PBEsol run on Ag2 Sn1 Te3 in No. 36 (remark: doubtful: the gap is so narrow that the bands may be crossed or inverted) finished: theoretical band gap = 0.05 eV [experimental value: Ag2 Sn1 Te3 (phase not stated): band gap = 0.08 eV (electrical)]
LDA run on Fe3Ge in Pm-3m, Bi substituting for Fe, 4.17% Bi finished: density of states within about 0.4 eV of the Fermi level = 0.878 states/eV per atom, spin polarisation near the Fermi level = -35.13 %, net spin moment of the cell = 56.42 μB, largest spin moment on one atom = 2.588 μB